1. AuIn₃Pd₅ (P6₃/mcm, No. 193), recoil-free γ-ray resonance absorption by gold-197: r²SCAN quadrupole splitting (Au) -1.50 mm/s, field gradient Vzz (Au) -14.1 ×10²¹ V/m², field gradient's asymmetry (Au) 0.00
2. Au₂CaGa (R-3m, No. 166), recoil-free γ-ray resonance absorption by gold-197: r²SCAN quadrupole splitting (Au) 2.20 mm/s, field gradient Vzz (Au) 20.7 ×10²¹ V/m², field gradient's asymmetry (Au) 0.00